Computed values

At the PBE+D4 level, Al2AsSb (P3m1) shows a hole effective mass m_h* harmonically averaged over directions of 0.233 mₑ, a shear modulus (VRH average) of 33.67 GPa, an E_Hill of 85.29 GPa, a single-crystal elastic constant C11 of 109.9 GPa and a single-crystal elastic constant C12 of 40.77 GPa.